Simulation summary

Fe10CoNi (No. 2)
functional: r²SCAN
ΔEf: -0.08 eV atom⁻¹